Simulation summary

Compound  Symmetry  System  Method  Remark  Result
solid C16H41N3Si3 (SMILES CC(C)N=C(N(C(C)C)[Si](C)(C)C)N([Si](C)(C)C)[Si](C)(C)C)  -  molecular crystal, space group P-1, Z = 2 in the primitive cell  rev-vdW-DF2  -  mass density 1.068 g cm⁻³
wurtzite GaN with 8.33% Zn and 8.33% Ge on the cation sublattice  -  zero stress, one Ga40Zn4Ge4N48 special quasirandom structure (SQS)  r2SCAN+rVV10  -  ρ 6.124 g cm⁻³; effective polar phonon wavenumber perpendicular to c 544 cm-1; ω_eff,∥ of the polar phonons (∥ c) 519 cm-1
cation-deficient wurtzite Al0.67Sc0.33N with 4.17% of cation sites vacant to compensate Si on 12.5% of cation sites  -  zero stress, one Al24Sc16Si6N48 special quasirandom structure (SQS)  r2SCAN+rVV10  -  ρ 3.363 g cm⁻³; effective polar phonon wavenumber perpendicular to c 600 cm-1; ω_eff,∥ of the polar phonons (∥ c) 502 cm-1
wurtzite AlN with Zn on 8.33% of the cation sites and Zr on 8.33% of the cation sites  -  stress-free, one quasi-random Al40Zn4Zr4N48 cell  r2SCAN+rVV10  -  ρ 3.785 g cm⁻³; effective polar phonon wavenumber perpendicular to c 628 cm-1; ω_eff,∥ of the polar phonons (∥ c) 529 cm-1
P42/nmc tetragonal HfO2, Gd on 6.25% of cation sites, compensating O vacancies on 1.56% of O sites  -  epitaxially strained to the (001) plane of the polar phase at +3% biaxial strain, in its own lowest-energy orientation, single Hf30Gd2O63 SQS  r2SCAN+rVV10  the tetragonal cell is distorted, and is tetragonal only on average  ρ 9.801 g cm⁻³; effective frequency of the polar lattice vibrations 255 cm-1
solid Ca(tmeda)(C2H12B2N)2 (C2H12B2N has SMILES [BH3-][N+]([BH3-])(C)C)  -  molecular crystal, space group P21/c, Z = 4 in the primitive cell  rev-vdW-DF2  -  mass density 0.993 g cm⁻³; lattice parameter (unique axis) 14.801 angstrom
cubic Cu  Fm-3m  random substitution of copper by silicon, concentration of 2.9 per 100 host sites  PBEsol  -  mass density 9.16 g cm⁻³; (V − V_perfect)/V_perfect at equal number of lattice sites (uncertainty ≥ 0.5 pp) 0.6 %
wurtzite AlN with 16.7% Zn and 16.7% Hf on the cation sublattice  -  (0001)-oriented film at -1% biaxial strain, single Al32Zn8Hf8N48 special quasirandom structure  r2SCAN+rVV10  -  ρ 5.396 g cm⁻³; effective polar phonon wavenumber perpendicular to c 602 cm-1; ω_eff,∥ of the polar phonons (∥ c) 495 cm-1
NiSi  Pnma  randomly placed Pt atoms on Ni sites, 12.0 per 100 lattice sites, or 24% of the Ni sites  PBEsol  -  mass density 7.88 g cm⁻³; (V − V_perfect)/V_perfect at equal number of lattice sites (uncertainty ≥ 0.5 pp) 6.4 %
wurtzite GaN with La on 8.33% of the cation sites  -  (0001) film at 0% biaxial strain, one quasi-random Ga44La4N48 cell  r2SCAN+rVV10  -  ρ 6.197 g cm⁻³; effective polar phonon wavenumber perpendicular to c 502 cm-1; ω_eff,∥ of the polar phonons (∥ c) 475 cm-1
orthorhombic Rh2Si  Pnma  randomly distributed Rh vacancies, 9% of Rh sites, equivalent to 6.2 per 100 total lattice sites  PBEsol  the perfect host distorts too  mass density 9.38 g cm⁻³; (V − V_perfect)/V_perfect at equal number of lattice sites (uncertainty ≥ 0.5 pp) -2.4 %
wurtzite AlN with B on 25% of the cation sites, with the dopants filling adjacent basal planes in turn  -  stress-free, Al36B12N48 cell  r2SCAN+rVV10  -  ρ 3.140 g cm⁻³; effective polar phonon wavenumber perpendicular to c 709 cm-1; ω_eff,∥ of the polar phonons (∥ c) 674 cm-1
P42/nmc tetragonal Hf0.5Zr0.5O2, Ga on 6.25% of cation sites, compensating O vacancies on 1.56% of O sites  -  epitaxially strained to the (111) plane of the polar phase at 0% biaxial strain, in its own lowest-energy orientation, single Hf15Zr15Ga2O63 SQS  r2SCAN+rVV10  the tetragonal cell is distorted, and is tetragonal only on average  ρ 8.105 g cm⁻³; effective frequency of the polar lattice vibrations 194 cm-1
cubic CoSi2  Fm-3m  random distribution of interstitial hydrogen, concentration of 5.8 per 100 host sites  PBEsol  -  mass density 5.05 g cm⁻³; (V − V_perfect)/V_perfect at equal number of lattice sites (uncertainty ≥ 0.5 pp) 1.0 %
cation-deficient wurtzite Al0.75Sc0.25N with 4.17% of cation sites vacant to compensate Ge on 12.5% of cation sites  -  zero stress, one Al28Sc12Ge6N48 special quasirandom structure (SQS)  r2SCAN+rVV10  -  ρ 3.668 g cm⁻³; effective polar phonon wavenumber perpendicular to c 595 cm-1; ω_eff,∥ of the polar phonons (∥ c) 433 cm-1
wurtzite GaN doped with 33.3% Lu on the cation sites  -  (0001)-oriented film at -1% biaxial strain, single Ga32Lu16N48 special quasirandom structure  r2SCAN+rVV10  -  ρ 7.753 g cm⁻³; effective polar phonon wavenumber perpendicular to c 521 cm-1; ω_eff,∥ of the polar phonons (∥ c) 459 cm-1
wurtzite Al0.83Sc0.17N doped with 8.33% In on the cation sites  -  zero stress, one Al36Sc8In4N48 special quasirandom structure (SQS)  r2SCAN+rVV10  -  ρ 3.761 g cm⁻³; effective polar phonon wavenumber perpendicular to c 621 cm-1; ω_eff,∥ of the polar phonons (∥ c) 539 cm-1
tetragonal (P42/nmc) HfO2 with Al on 12.5% of the cation sites and compensating vacancies on 3.12% of the O sites, with the dopants filling adjacent cation planes in turn, normal to the polar phase's b axis  -  stress-free, Hf28Al4O62 cell  r2SCAN+rVV10  the tetragonal cell is distorted, and is tetragonal only on average  ρ 9.820 g cm⁻³; effective frequency of the polar lattice vibrations 231 cm-1
CuAl  C2/m  randomly placed Al vacancies, 6.0 per 100 lattice sites, or 12% of the Al sites  PBEsol  -  mass density 5.47 g cm⁻³; (V − V_perfect)/V_perfect at equal number of lattice sites (uncertainty ≥ 0.5 pp) -2.7 %
amorphous Ta36Si14N50  -  -  r2SCAN  not checked against measurements; a learned potential made the glass  density 10.23 g/cm³; rough bulk modulus 190 GPa
P42/nmc-phase Hf0.5Zr0.5O2 with 6.25% La and 3.12% Si cation substitution, compensated by vacancies on 1.56% of the O sites  -  zero stress, one Zr15Hf14La2SiO63 special quasirandom structure (SQS)  r2SCAN+rVV10  the tetragonal cell is distorted, and is tetragonal only on average  ρ 7.960 g cm⁻³; effective frequency of the polar lattice vibrations 217 cm-1
wurtzite AlN with 8.33% Ca and 8.33% Zr on the cation sublattice  -  (0001)-oriented film at +2% biaxial strain, single Al40Ca4Zr4N48 special quasirandom structure  r2SCAN+rVV10  -  ρ 3.427 g cm⁻³; effective polar phonon wavenumber perpendicular to c 584 cm-1; ω_eff,∥ of the polar phonons (∥ c) 509 cm-1
P42/nmc tetragonal HfO2, La on 6.25% of cation sites, compensating O vacancies on 1.56% of O sites  -  epitaxially strained to the (001) plane of the polar phase at -1% biaxial strain, in its own lowest-energy orientation, single Hf30La2O63 SQS  r2SCAN+rVV10  the tetragonal cell is distorted, and is tetragonal only on average  ρ 10.300 g cm⁻³; effective frequency of the polar lattice vibrations 262 cm-1
monoclinic P21/c HfO2 with 6.25% cation-site Cr doping and 1.56% of O sites vacant for charge compensation  -  zero stress, one Hf30Cr2O63 special quasirandom structure (SQS)  r2SCAN+rVV10  -  ρ 9.834 g cm⁻³; effective frequency of the polar lattice vibrations 346 cm-1
In-doped wurtzite AlN with In on 16.7% of cation sites, confined to alternate (0001) planes  -  fully relaxed Al40In8N48 supercell  r2SCAN+rVV10  -  ρ 4.149 g cm⁻³; effective polar phonon wavenumber perpendicular to c 626 cm-1; ω_eff,∥ of the polar phonons (∥ c) 593 cm-1
wurtzite AlN  -  (0001) film at -1% biaxial strain  r2SCAN+rVV10  -  ρ 3.330 g cm⁻³; effective polar phonon wavenumber perpendicular to c 697 cm-1; ω_eff,∥ of the polar phonons (∥ c) 637 cm-1
P42/nmc tetragonal Hf0.5Zr0.5O2, Ca on 6.25% of cation sites, compensating O vacancies on 3.12% of O sites  -  epitaxially strained to the (111) plane of the polar phase at +2% biaxial strain, in its own lowest-energy orientation, single Hf15Zr15Ca2O62 SQS  r2SCAN+rVV10  the tetragonal cell is distorted, and is tetragonal only on average  ρ 7.790 g cm⁻³; effective frequency of the polar lattice vibrations 243 cm-1
tetragonal (P42/nmc) ZrO2 with Ca on 6.25% of the cation sites and compensating vacancies on 3.12% of the O sites  -  clamped to the polar phase's (111) plane at -2% biaxial strain, in its own lowest orientation, one quasi-random Zr30Ca2O62 cell  r2SCAN+rVV10  the tetragonal cell is distorted, and is tetragonal only on average  ρ 5.899 g cm⁻³; effective frequency of the polar lattice vibrations 251 cm-1
tetragonal (P42/nmc) ZrO2 with Sr on 3.12% of the cation sites and compensating vacancies on 1.56% of the O sites  -  clamped to the polar phase's (111) plane at +3% biaxial strain, in its own lowest orientation, one quasi-random Zr31SrO63 cell  r2SCAN+rVV10  the tetragonal cell is distorted, and is tetragonal only on average  ρ 5.826 g cm⁻³; effective frequency of the polar lattice vibrations 277 cm-1
P42/nmc tetragonal Hf0.5Zr0.5O2, Gd on 12.5% of cation sites, compensating O vacancies on 3.12% of O sites  -  epitaxially strained to the (001) plane of the polar phase at 0% biaxial strain, in its own lowest-energy orientation, single Hf14Zr14Gd4O62 SQS  r2SCAN+rVV10  the tetragonal cell is distorted, and is tetragonal only on average  ρ 8.192 g cm⁻³; effective frequency of the polar lattice vibrations 245 cm-1
P42/nmc tetragonal Hf0.5Zr0.5O2, Sr on 6.25% of cation sites, compensating O vacancies on 3.12% of O sites  -  epitaxially strained to the (111) plane of the polar phase at -2% biaxial strain, in its own lowest-energy orientation, single Hf15Zr15Sr2O62 SQS  r2SCAN+rVV10  the tetragonal cell is distorted, and is tetragonal only on average  ρ 8.059 g cm⁻³; effective frequency of the polar lattice vibrations 265 cm-1
polar orthorhombic (Pca21) Hf0.5Zr0.5O2 with Y on 12.5% of the cation sites and compensating vacancies on 3.12% of the O sites  -  (111)-oriented film at +2% biaxial strain, single Hf14Zr14Y4O62 special quasirandom structure  r2SCAN+rVV10  the polar phase is strongly distorted  ρ 7.642 g cm⁻³; effective frequency of the polar lattice vibrations 246 cm-1